{"formula": "TiSiS", "sg": "P4/nmm, tetragonal", "case": "(001) face, slab: large", "xc": "BEEF-vdW, on RPBE's structures", "BEEF-vdW adsorption energy of CO [eV]": -0.27}